Calculated properties

* unsupported (211) nanosheet comprising 3 cationic layers of antipolar Pbca-HfO<sub>2</sub>, clean slab, indexed to a 10.0 × 5.2 × 5.0 Å bulk cell: r2SCAN on r2SCAN+rVV10 geometries (remark: not checked against measurements) surface energy (mean of both faces) 1.38 J/m2, energy relative to the bulk monoclinic (P21/c) phase 687.3 meV per cation, energy of the crystal that it was cut from relative to the bulk monoclinic (P21/c) phase 44.1 meV per cation, magnitude of the difference between its faces' vacuum levels 0.00 eV
* monoclinic ZrO2 [P21/c], Re on Zr's site, net spin 0 μB at charge +3 and 1 μB at charge +2: HISS + one-dimensional multiphonon theory with HSE06 coupling (remark: the host also self-traps holes; the repulsion is overstated; such values missed their lab check badly, and real capture can be far faster) direct multiphonon capture cross-section at 300 K (hole capture at charge +2) 2.3e-23 cm²
* the reactant complex of the gas-phase oxidative addition RhCl(CO) + Si2H6 → Rh(SiH3)2Cl(CO), triplet: ωB97X-D3(BJ) Si-Si distance (bond that the reaction breaks) 2.33 Å, Si-Si Mayer bond order (bond that the reaction breaks) 0.93, Rh-Si distance (shorter bond that the reaction forms) 2.42 Å, Rh-Si Mayer bond order (shorter bond that the reaction forms) 0.49, Rh-Si distance (longer bond that the reaction forms) 4.04 Å, Rh-Si Mayer bond order (longer bond that the reaction forms) 0.00
* I2 adsorbate on Al<sub>3</sub>Ta(110), Al-terminated: rev-vdW-DF2 (remark: this method missed its lab check on binding energies; some starts fell apart, so it may be short-lived) harmonic free energy of adsorption at 10 Pa (200 °C) -0.31 eV, harmonic free energy of adsorption at 10 Pa (300 °C) -0.07 eV, harmonic free energy of adsorption at 10 Pa (400 °C) 0.15 eV
* aqueous cleavage of the Ge-F bond of [GeF5-F]²⁻ by water (helped by HF), 3 extra explicit H2O, [etchant] = 1 M, dissociative mechanism: ωB97M-V/SMD//B3LYP-D4 (remark: this method missed its lab check; the change with temperature is unreliable; continuum solvation is poor at so high a charge) Gibbs energy barrier at 80 °C (largest rise from the reactants or any minimum reached first) 92.2 kJ/mol, log10 of the Eyring rate per bond in s⁻¹ (80 °C, 1 mol/L of etchant) -0.8
* unimolecular decomposition of CoOBr(g) to CoBr(g) and O(g): B2GP-PLYP-D3(BJ)//ωB97X-D3(BJ) (remark: not checked against measurements; spin-contaminated; an electronic state is unsure) bond dissociation energy at 0 K 4.84 eV
* cyclo[CCCHCH(O)CHCH] adsorbed on Mo(110): rev-vdW-DF2 (remark: some starts fell apart, so it may be short-lived) shortest bond from adsorbate O to surface Mo 2.07 Å, shortest bond from adsorbate C to surface Mo 2.11 Å, O-C bond length within the adsorbate 1.51 Å, longest C-C bond length within the adsorbate 1.53 Å
* In in place of one Ni atom in the top plane of the ferromagnetic Ni(111) surface: BEEF-vdW on rescaled rev-vdW-DF2 geometries (remark: the same calculation in rev-vdW-DF2 missed its lab check on pure metals) substitution energy (In taken from gaseous InH3 minus 3/2 H2, Ni returned to ferromagnetic solid Ni) -3.10 eV, segregation energy (from the like site 4.0 Å deep, negative if this site is favored) -1.48 eV